- triclinic C10H22MnN4O16P4 (space group P-1), at 5 GPa: r2SCAN+rVV10 (remark: doubtful) electron effective mass m* 6.66 mₑ
- rhombohedral BaCaBiBr (space group R-3m), in the unit cell of BaCaSbBr: r2SCAN electron effective mass m* 0.68 mₑ
- trigonal RbAlSe2O8 (space group P-3m1): r2SCAN electron effective mass m* 0.50 mₑ
- AlNF (space group C2/m), on the lattice of InNF: rVV10 (remark: doubtful) electron effective mass m* 0.67 mₑ